At the r2SCAN+rVV10 level, rhombohedral Ca6P3N (#148) (remark: without LO-TO splitting) shows a highest phonon wavenumber at q = 0 (without LO–TO splitting) of 387 1/cm. According to r2SCAN meta-GGA, orthorhombic CdK2O2 (#60) has a percent a-axis strain at 1% volumetric strain of 0.46, a percent change in lattice parameter b per 1% change in volume of 0.36 and a percentage change in lattice constant c for a volume change of 1% of 0.19. According to HSE06 + spin-orbit coupling, electrons in Mg3Ta2O8 (C2/c) (remark: The electrons are so heavy that they may hop rather than move in bands, which the calculation assumes) has a thermopower S with 1e+18 carriers/cm³ at 600 K of -814 μV/K, a thermopower S with 1e+19 carriers/cm³ at 600 K of -616 μV/K, a thermopower S with 1e+20 carriers/cm³ at 600 K of -417 μV/K and a thermopower S with 1e+21 carriers/cm³ at 600 K of -219 μV/K. According to r2SCAN meta-GGA, BaBe2Si2O7 (Pmn21) has a refractive index for light polarized along the a axis of 1.697, a n (E ∥ b) of 1.708 and a n (E ∥ c) of 1.704. As measured, BaBe2Si2O7 (barylite, orthorhombic) has a refractive index of 1.7 (at 589 nm, single value).